an isolated pair of neutral Cl and Pb atoms, lowest electronic state found, relative to the separate atoms
functional: scalar-relativistic r2SCAN
remark: not checked against measurements; lacks spin-orbit coupling, which matters here
interaction energy at a separation of 1 Å: 167.0 eV
interaction energy at a separation of 1.1 Å: 110.6 eV
interaction energy at a separation of 1.2 Å: 73.93 eV
interaction energy at a separation of 1.3 Å: 49.19 eV
interaction energy at a separation of 1.4 Å: 32.16 eV
interaction energy at a separation of 1.5 Å: 20.35 eV

cyclo[C(CH2CH3)CH2CH2CH2CHCH] adsorbed on Mo(321)
functional: RPBE//rev-vdW-DF2
remark: the same calculation in rev-vdW-DF2 missed its lab check
E_f (vs. CH4(g), H2(g)): 7.01 eV

amorphous HfO2 surface with a starting OH density of 6.7 nm⁻², of which 6.7 nm⁻² has been replaced by bromine, reaction OH(surface) + 1/2 Br2(g) → Br(surface) + 1/2 O2(g) + 1/2 H2(g), in-plane supercell area: 1.20 nm2
functional: rev-vdW-DF2//r2SCAN+rVV10
remark: not checked against measurements; a rebuilt layer, which a real surface needn't reach; one patch of a glass that a learned potential made
mean differential reaction energy over the range from zero to this coverage: 1.90 eV

Al3Hf [No. 139], random distribution of Al on the Hf sublattice, D0_22 phase, defects on 25% of Hf sites, or 6.2 per 100 total sites, no lattice vibrations, isotropic average
functional: r2SCAN + Kubo-Greenwood on PBEsol geometries
remark: not checked against measurements
residual (zero-temperature) resistivity: 93.5 μΩ-cm
residual electrical resistivity normalized by defect concentration: 15 μΩ cm per % of sites

gas-phase reaction NiBr2 + NH3 → NiBr(NH2) + HBr
functional: ωB97M-V//PBE0-D3(BJ)
remark: not checked against measurements; the saddle lies below the separated products; the barrier from the reactants' complex may be much higher
enthalpy of activation, ΔH‡, at T = 298 K for a single step, with separated reactants as the zero of enthalpy: 89.6 kJ mol⁻¹
ΔG^‡ at 298 K, 1 bar for one step, referenced to isolated reactants: 124 kJ mol⁻¹
ΔG^‡ at 500 K, 1 bar for one step, referenced to isolated reactants: 149 kJ mol⁻¹
ΔG^‡ at 700 K, 1 bar for one step, referenced to isolated reactants: 173 kJ mol⁻¹

isolated neutral Mg–Mg atom pair, lowest-energy state found, zero impact parameter, as a function of c.m. collision energy
functional: scalar-relativistic r2SCAN
remark: not checked against measurements
r_min at 1000 eV: 0.3459 Å
r_min at 3000 eV: 0.2116 Å

(OH + H)/Si(100)-(2×1) (one pair per dimer, all OH on one side of the row), surface O atom (bonded to 2 H; donating an H bond to F, donating an H bond to O; 1.0 Å above the adsorbate-free surface's top heavy atom) beside reacted XeF2 (split into Xe (with no bond to the surface) and 2 × F (on Si)), areal coverage of 0.85 per square nanometer
functional: HSE06 ΔSCF on r2SCAN+rVV10 geometries
remark: its lab check passed, but had no case like this; other products may be lower
O 1s core-electron binding energy (CEBE) from the adsorbate-free substrate's vacuum level on a scale anchored to one measured line: 537.15 eV

bare tungsten(110), reaction [C2H3O2]* + Zr(NMe2)4 → NMe2* + [C2H3O2]Zr(NMe2)3* (Zr(NMe2)4 = tetrakis(dimethylamido)zirconium) at a full inhibitor layer of acetic acid (bound by AcOH → C2H3O2* + ½ H2; 7.4 per nm²), 1.48 nm² surface unit cell, gas-phase pressure of 10 Pa
functional: transition-state theory on rev-vdW-DF2//r2SCAN+rVV10
remark: not checked against measurements; from a constrained structure, not a true saddle; the final products' energy is unknown; with estimated vibrations
common logarithm of the net per-site reaction rate in s⁻¹ at 150 °C, competition from other reactions ignored: -90.0
common logarithm of the net per-site reaction rate in s⁻¹ at 250 °C, competition from other reactions ignored: -74.2
common logarithm of the net per-site reaction rate in s⁻¹ at 350 °C, competition from other reactions ignored: -63.4

gas-phase dissociative ionization e⁻ + BMe2(PH3) → BMe2 + PH3⁺ + 2 e⁻
functional: B2GP-PLYP-D3(BJ)//ωB97X-D3(BJ)
remark: not checked against measurements
thermochemical reaction threshold ΔE(0 K): 10.58 eV

gaseous Ba(NEtMe)2
functional: PBE0-D3(BJ)
permanent dipole moment: 5.49 D
HOMO energy, E_HOMO: -4.54 eV
computed energy difference between the LUMO and the HOMO: 3.41 eV
zero-point vibrational energy: 565.1 kJ mol⁻¹
standard molar entropy at 298 K: 501 J/(mol K)
calculated harmonic wavenumber of the strongest IR absorption band: 2880 1/cm

WSi2, step along [1-10] on the (110) surface, C11b structure, unreconstructed, one layer high, from the vicinal (3 3 -2) surface with terraces 11.7 Å wide, second lowest-energy edge termination in PBEsol at midway chemical potentials, whose least coordinated atom is Si with 5 neighbours, stoichiometric
functional: PBEsol
remark: the same calculation in r2SCAN+rVV10 missed its lab check; the unreconstructed terrace may be unstable against steps
E_step per period along the step: 610 meV
step energy per unit length: 134.6 meV/Å

the gas-phase dissociative ionization e⁻ + Hguan → CH3CHNHC(N(CH3)2)NCH(CH3)2⁺ + CH3 + 2 e⁻, parent molecule: N,N'-diisopropyl-N'',N''-dimethylguanidine
functional: PBE0-D3(BJ)//ωB97X-D3(BJ)
thermochemical reaction threshold ΔE(0 K): 8.89 eV

θ-CuAl2 with S substituted on Cu sites at the (101)[010] symmetric tilt grain boundary, solute coverage of one atom per 0.92 nm²
functional: RPBE
remark: not checked against measurements; a lower structure of the clean boundary exists
Δ(2γ_int) per solute atom in the Rice-Wang model, solute in the as-cleaved position (negative = embrittling): -1.30 eV

gas-phase insertion SiH(N(CH3)2)3 + SiH2 → CH3N(CH3)Si(N(CH3)2)(SiH3)N(CH3)CH3
functional: PBE0-D3(BJ)//ωB97X-D3(BJ)
remark: the same calculation in ωB97M-V missed its lab check on activation energies
enthalpy of the singlet transition state relative to the separated reactants at 298 K: -93.8 kJ mol⁻¹

hydrogenated amorphous silicon (a-Si:H) containing 10% hydrogen (H12Si108 supercell), reaction Si-H + HF → Si-F + H2 of one molecule with one Si-H bond, at one representative 1.5 Å bond, attacked Si with bond lengths Si–H 1.50 Å and Si–Si 2.30, 2.30 and 2.36 Å, leaving H bonded to 1 Si
functional: transition-state theory on r2SCAN+rVV10
remark: not checked against measurements; a learned potential made the glass; may be several orders of magnitude too high; no tunnelling or back reaction
lg k at 25 °C (rate constant k in s⁻¹, reactant molecule already beside the bond): -14.1

α-quartz silica [No. 154], Ga atom occupying a Si lattice site (GaSi)
functional: DD-RSH-CAM
remark: this charge state isn't settled
minimum Ga–O interatomic distance in charge state +3: 1.72 Å
off-centre displacement of the Ga atom at charge +3: 1.48 Å
minimum Ga–O interatomic distance in charge state +2: 1.70 Å
off-centre displacement of the Ga atom at charge +2: 0.13 Å
minimum Ga–O interatomic distance in charge state +1: 1.71 Å
off-centre displacement of the Ga atom at charge +1: 0.24 Å